Calculated properties

Formula	Symmetry	Case	Theory	Result
monoclinic ReSnS$_{3}$Se	C2/m	-	r²SCAN+D3(BJ)	D$_{calc}$ 6.356 g/cc; mean nearest-neighbor separation 2.442 Å; a-axis length 24.74 Å; lattice parameter b 3.332 Å; unit-cell edge length c 6.276 Å; angle β between the conventional lattice vectors a and c 104.1 °
trigonal SnSc$_{2}$MgO$_{6}$	P$\bar{3}$m1	-	HSE06+D3	D$_{calc}$ 4.471 g/cc; mean nearest-neighbor separation 2.007 Å; a-axis length 3.348 Å; unit-cell edge length c 12.59 Å; avg. NN distance at the Sc site (4 neighbors) 1.971 Å
monoclinic UNa$_{2}$O$_{3}$	C2/m	-	GGA-PBEsol	D$_{calc}$ 6.553 g/cc; mean nearest-neighbor separation 2.305 Å; a-axis length 5.961 Å; lattice parameter b 10.21 Å; unit-cell edge length c 5.894 Å; angle β between the conventional lattice vectors a and c 110.2 °
cubic NbCs$_{2}$I$_{6}$	Fm$\bar{3}$m	biaxially strained by +1.2% in the (110) plane	r2SCAN meta-GGA	D$_{calc}$ 4.619 g/cc; mean nearest-neighbor separation 3.097 Å; shortest Cs nearest-neighbour distance 4.096 Å; maximum first-shell Cs–neighbour separation r$_{max}$ 4.172 Å; strain perpendicular to the (110) plane -0.664 %
Ag2In5	C2/m	-	GGA-PBEsol	D$_{calc}$ 8.353 g/cc; mean nearest-neighbor separation 2.999 Å; a-axis length 5.543 Å; lattice parameter b 3.310 Å; unit-cell edge length c 17.26 Å; angle β between the conventional lattice vectors a and c 97.34 °
trigonal AlTi$_{3}$Zr$_{3}$Hf	P3m1	-	r2SCAN meta-GGA	D$_{calc}$ 6.463 g/cc; mean nearest-neighbor separation 2.935 Å; a-axis length 6.144 Å; unit-cell edge length c 9.788 Å; avg. NN distance at the Al site (12 neighbors) 3.036 Å
orthorhombic Ni$_{3}$Co$_{3}$WTa	Amm2	-	r2SCAN meta-GGA	D$_{calc}$ 12.88 g/cc; mean nearest-neighbor separation 2.475 Å; a-axis length 4.121 Å; lattice parameter b 5.109 Å; unit-cell edge length c 8.786 Å; avg. NN distance at the W site (12 neighbors) 2.548 Å
tetragonal HfZnCu$_{2}$S$_{4}$	I$\bar{4}$	-	r2SCAN meta-GGA	D$_{calc}$ 5.259 g/cc; mean nearest-neighbor separation 2.325 Å; a-axis length 5.382 Å; unit-cell edge length c 10.88 Å; avg. NN distance at the Hf site (4 neighbors) 2.404 Å
orthorhombic Cd$_{2}$Pb$_{3}$Se$_{2}$Te$_{3}$	Immm	-	r2SCAN meta-GGA	D$_{calc}$ 7.632 g/cc; mean nearest-neighbor separation 2.977 Å; a-axis length 4.310 Å; lattice parameter b 6.396 Å; unit-cell edge length c 21.90 Å; avg. NN distance at the Cd site (6 neighbors) 3.007 Å
hexagonal NpP	P$\bar{6}$m2	-	GGA-PBEsol	D$_{calc}$ 10.52 g/cc; mean nearest-neighbor separation 2.787 Å; a-axis length 3.685 Å; unit-cell edge length c 3.599 Å; minimum distance from Np to any other atom 2.787 Å
Rh2PbAs	Pmc21	-	r2SCAN meta-GGA	D$_{calc}$ 11.13 g/cc; mean nearest-neighbor separation 2.450 Å; a-axis length 3.713 Å; lattice parameter b 6.865 Å; unit-cell edge length c 5.713 Å; avg. NN distance at the Pb site (6 neighbors) 2.739 Å
tetragonal HfRb$_{4}$O$_{4}$	I$\bar{4}$2m	-	HSE06 hybrid DFT	D$_{calc}$ 3.577 g/cc; mean nearest-neighbor separation 2.324 Å; a-axis length 6.828 Å; unit-cell edge length c 11.63 Å; mean first-shell distance ⟨R⟩ for the O site 1.953 Å